NdMoO4Br (P-1, no. 2), point defect F_O, most favourable growth environment for this defect, position 2i, (x, y, z) = (0.19, 0.43, 0.7) by r²SCAN with HSE06 band edges => defect formation energy at mid-gap 1.01 eV